## FeSi-type OsSi [P213]
RPBE results
unit-cell edge length a: 4.809 Å
measured: a = 4.729 Å (cubic)